* BAl3SbAs3 in P3m1: HISS+SOC volume 22 Å³/atom
* CoAl7 in P2/m: SG4 volume 15 Å³/atom